Crystal  Symmetry  System  Theory  Remark  Result  lab value
Ge4ScV  F222, No. 22  (110) slab, film thickness 6.5 Å  DFT (PBEsol)  -  density of states within about 0.2 eV of the Fermi level 0.589 states/eV per atom  -
C2MoSi  R3m, No. 160  -  MACE-MPA-0 (machine-learned potential)  -  elastic constant C44 66.90 GPa  -
ClNTi2  P-6m2, No. 187  (11-20) slab, film thickness 6.0 Å  DFT (PBE)  -  mean distance to the nearest neighbour 2.141 Å; distance between the film's outermost nuclei 5.545 Å; shortest distance between two atoms 1.968 Å  -
actinium  -  slab cut parallel to the (110) plane, ≈10 Å thick, Ac → Pb substitution at the outermost Ac sites  DFT (r2SCAN)  doubtful  density of states within about 0.2 eV of the Fermi level 1.086 states/eV per atom  -
ordered GaSe0.25S0.75  Imm2, No. 44  neutral selenium vacancy, 32-atom supercell  PBE+D3(BJ)  -  mean outward shift of the defect site's first shell of neighbours -0.131 Å; largest shift of a host atom 0.415 Å  -
magnesium phosphide  P-3m1, No. 164  (11-20) slab, film thickness 6.2 Å  DFT (PBEsol)  -  mean distance to the nearest neighbour 2.551 Å; distance between the film's outermost nuclei 4.377 Å; shortest distance between two atoms 2.503 Å  -
ordered Sn0.5Si0.5O2  P21212, No. 18  (010) slab, film thickness 9.8 Å  DFT (r2SCAN)  -  electron affinity 4.9 eV  -
In2PSb  P3m1  Hg substituting for In (next to 3 P and 1 Sb), 1 in 18  DFT (PBE)  -  density of states within about 0.4 eV of the Fermi level 0.107 states/eV per atom  -
C40 vanadium disilicide  P6422, No. 181  (0001) slab, film thickness 10.5 Å  DFT (PBEsol)  -  mean distance to the nearest neighbour 2.475 Å; distance between the film's outermost nuclei 8.560 Å; shortest distance between two atoms 2.432 Å  -
CGeSiSn  R3m, No. 160  (11-20) slab, film thickness 3.7 Å  DFT (PBEsol)  -  mean distance to the nearest neighbour 2.008 Å; distance between the film's outermost nuclei 2.914 Å; shortest distance between two atoms 1.793 Å  -
MgCuSn  F-43m  (110) surface, 4.4 Å film  PET-OMAD-S (machine-learned potential)  -  surface energy 0.9 J/m²  -
WMoTe4  Cm  sheet, 1 layer  rev-vdW-DF2  -  ionization energy 4.8 eV  -
N-phase sodium niobate  -  (11-20) slab, film thickness 5.5 Å  DFT (PBE)  -  electron affinity 2.4 eV  -
Ge3H  -  two-dimensional crystal, F substitution at the outermost H sites  DFT (PBEsol)  -  electron affinity 6.8 eV  -
NbSi4Ti  Amm2, No. 38  neutral titanium vacancy, 30-atom supercell  DFT (PBEsol)  -  density of states within about 0.4 eV of the Fermi level 0.319 states/eV per atom  -
AlGa2In3S6  -  two-dimensional crystal  hybrid DFT (HSE06)  doubtful: it includes the strain energy of another functional's geometry  energy of mixing from InGaS2 and InAlS2 as such sheets -3.398 meV/atom  -
h-magnesium oxide  P63/mmc, No. 194  (10-10) slab, film thickness 9.1 Å  HSE06@PBE  -  calculated band gap 4.6 eV  bulk MgO (Fm-3m): band gap 7.8 eV (direct)
W2MoS6  Cm  sheet, 1 layer  HSE06@PBE  -  electron affinity 3.5 eV  -
Cs2PdI2Br4  I4/mmm  -  HSE06+D3(BJ)  doubtful: the k-points may have missed a band edge, or a crossing of bands  calculated band gap 1.5 eV  -
ordered WSe0.25Te1.75  Pm, No. 6  neutral selenium on the tellurium site (site 4 of 7), 24-atom supercell  rev-vdW-DF2  -  calculated widest gap near the Fermi level 0.773 eV; calculated gap between filled and empty levels 0.773 eV  -
LiP5  Pna21, No. 33  -  HSE06@PBE  -  calculated smallest direct gap 2.064 eV  -
WC-type molybdenum mononitride  P-6m2, No. 187  (11-20) slab, film thickness 5.7 Å  PET-OMAD-S (machine-learned potential)  -  surface energy 2.0 J/m²  -
Fe4Co  I4/mmm  (001) surface, 21.4 Å film  AM05  -  work function 3.4 eV  -
B20 NiSi  P213  (001) surface, 11.3 Å film  AM05  -  work function 4.6 eV  NiSi (Pnma): work function 4.84 eV (approximate value)